- WAu in No. 67: PBEsol energy of formation 0.22 eV per atom
- LiTaSe2 in No. 187: PBEsol static permittivity 19.3